compound & symmetry & system & method & result \\
\hline
rhombohedral bismuth telluride & R3̄m & +3% strain applied along the [112̄0] axis & rVV10 & energy difference ΔE with respect to the unstrained lattice 4.225 meV/atom; applied uniaxial stress (σ > 0 for tension) 1.242 GPa \\
orthorhombic Ba₅P₄ & Cmce & ε_biax = +3% in the (001) plane, all other strains zero & CHGNet 0.3.0+D3(BJ) (machine-learned potential) & energy difference ΔE with respect to the unstrained lattice 9.676 meV/atom; mean in-plane stress σ_∥ (positive = tensile) 1.536 GPa \\
SnGe2 & P-3m1 & +0.5% biaxial strain in the (0001) plane & PET-OMat-S (machine-learned potential) & energy difference ΔE with respect to the unstrained lattice 0.495 meV/atom; mean in-plane stress σ_∥ (positive = tensile) 0.562 GPa \\
tetragonal silver gallium sulfide & - & ε_biax = -4.5% in the (001) plane, all other strains zero & MS0 & energy difference ΔE with respect to the unstrained lattice 44.24 meV/atom; mean in-plane stress σ_∥ (positive = tensile) -7.979 GPa \\